DFT results

Task: estimate the r²SCAN+rVV10 result for (Al + Ta)-doped rutile TiO₂ (8-f.u. cell, Ti sites substituted with 1 Al and 1 Ta) ((110) layer lattice-matched by strain to RuO₂, lowest in energy of the arrangements tried, Cm space group) (remark: not checked against measurements; for one orientation of the dopants).
Answer: proportion of the valence band edge derived from oxygen states 1, Ti-projected weight of the conduction band edge 0.90 and O-projected weight of the conduction band edge 0.05

Q: What does DFT-r2SCAN give for hcp Ru asymmetric 70° GB (10 -6 -4 1)/(8 -6 -2 -9) with interstitial N (stability rank 92 (of 130 sites, from the most stable down) by ML interatomic potential, 0.99 solute atoms per nm² of area)?
A: The d_min(N-Ru) is 1.88 angstrom, the Bader charge of the N solute is -0.99 e and the N solute Voronoi volume is 9.7 Å³.

Task: estimate the transition-state theory on r²SCAN+rVV10 result for the reaction HfCp(NMe2)3 → Hf(C5H5)(NMe2)2* + NMe2* (HfCp(NMe2)3 = (cyclopentadienyl)tris(dimethylamido)hafnium) on amorphous WO₃ with 4.1 OH/nm² (model of the native oxide on W) (1.46 nm² supercell, gas pressure 10 Pa) (remark: this method missed its lab check on sticking probabilities; one patch of a glass that a learned potential made; the product can fall back, so it assumes a further step that takes 1 s; with estimated vibrations).
Answer: log10(net TOF / s⁻¹) at 150 °C, without competing reactions -0.1, log10(net TOF / s⁻¹) at 250 °C, without competing reactions -1.9, log10(net TOF / s⁻¹) at 350 °C, without competing reactions -4.4 and log10(net TOF / s⁻¹) at 450 °C, without competing reactions -6.2

Q: What does r²SCAN+rVV10 give for the reaction Zr(CH3)* + F* + CH4(g) → Zr(CH3)2* + HF(g) at a top Zr atom (originally bonded to already come out onto the surface, 6.4 Å from its site, and has 6 F) on fluorinated monoclinic ZrO2(-111), with 18.0 F per nm² (in a rebuilt form of the surface, 1.33 nm² cell) (remark: not checked against measurements; includes a rearrangement of the surface; the surface has many rebuilt forms, and lower ones may exist; the surface is metastable, as it has a lower form)?
A: The energy of reaction for ligand uptake is 2.78 eV.